According to r2SCAN ΔSCF, a vacancy of C next to interstitial H in 4H-SiC (P63mc) (4H polytype, charge +1, on the C site with 4 Si at 1.89 Å, atom: Si with 1 H at 1.73 Å and 3 C at 1.84 to 1.88 Å, 1.7 Å from the defect) (remark: such values missed their lab check; the frozen core may make Si's shifts 10 to 20% too large) has a core-level Si 2p binding-energy shift (relative to the same site in the perfect crystal) of 0.93 eV, a core-level Si 2p binding-energy shift (relative to the mean over Si's sites in the perfect crystal) of 0.94 eV, an initial-state part of the Si 2p shift (relative to the same site in the perfect crystal) of 1.17 eV and a final-state (screening) part of the Si 2p shift (relative to the same site in the perfect crystal) of -0.24 eV.
According to RPBE//rev-vdW-DF2, Ni(tmeda)Cl2 adsorbed on Ni/Si-terminated NiSi(111) (tmeda: tetramethylethylenediamine) (remark: the same calculation in rev-vdW-DF2 missed its lab check; may be bound too weakly, as this method favours another spin) has an adsorption energy (negative if bound) of -0.49 eV and a formation energy (against Ni(s), CH4(g), NH3(g), HCl(g) and H2(g)) of 6.34 eV.
At the ωB97M-V/SMD//B3LYP-D4 with no outer waters level, [Zn(C2H3N3)2(H2O)4]²⁺ in aqueous solution (octahedral, singlet, ligand bound by 2 ring N, protonated at ring N ×2; ligand, in any protonation state: 1,2,4-triazole) shows a HOMO energy of -10.593 eV, a LUMO energy (may be a diffuse state) of 0.425 eV, a continuum solvation energy of -732.2 kJ/mol and a dipole moment (about the center of mass) of 1.51 D.
According to r2SCAN+rVV10//rev-vdW-DF2, the reaction Ti(N(CH3)2)(Cp)* → Ti(Cp)* + N(CH3)2* on N/Ti-terminated TiN(100) (remark: this method puts whole depositions too far uphill) has a reaction energy (each species adsorbed separately) of 1.46 eV.